First-principles data

1. CoSc₂ in I4/mcm, tetragonal: DFT (PBE) spin moment of Sc 0.00 μB, spin moment of Co 0.00 μB